- monoclinic lithium metavanadate (C2/m): r2SCAN+rVV10 bulk modulus 44 GPa
- tetragonal AlRhLi₄Ge₂ (P4̄m2): r2SCAN meta-GGA bulk modulus 71 GPa
- orthorhombic BePt₂Zr₂Si (Pmc2₁): r2SCAN meta-GGA bulk modulus 184 GPa
- hexagonal SnCoMn (P6₃/mmc): r2SCAN meta-GGA bulk modulus 127 GPa
- orthorhombic GaV₃N (Cmcm): r2SCAN meta-GGA bulk modulus 157 GPa
- tetragonal Ir₃OsNi₂ (P4/mmm), spin polarization neglected: r2SCAN meta-GGA bulk modulus 325 GPa
- TaW4Sb4 (I4/m): r2SCAN meta-GGA bulk modulus 134 GPa
- orthorhombic ZnCuI₃ (C222₁): r2SCAN+rVV10 bulk modulus 23 GPa